Computed values

With r²SCAN, we obtain for a neutral Na vacancy (4-fold site) in Na2SO4 (Cmcm) (28-atom cell, from the pure elements) (remark: doubtful: it includes the strain energy of another functional's geometry) an energy of formation of 5.30 eV.

Calculations on neutral Ta on the Hf site (next to 4 Hf and 10 Si) in orthorhombic Hf$_{3}$Si$_{8}$Ta (C222) (24-atom supercell, referenced to the pure elements) with LAK (remark: doubtful: it includes the strain energy of another functional's geometry) yield an energy of formation of 0.09 eV.

Calculations on a neutral C-site vacancy in rhombohedral C$_{2}$HfNb (R$\bar{3}$m) (28-atom supercell, referenced to the pure elements) with r²SCAN yield an energy of formation of 0.97 eV.

Calculations on a neutral N-site vacancy in rhombohedral CHfNNb (R3m) (28-atom supercell, referenced to the pure elements) with r²SCAN (remark: doubtful) yield an energy of formation of 2.73 eV.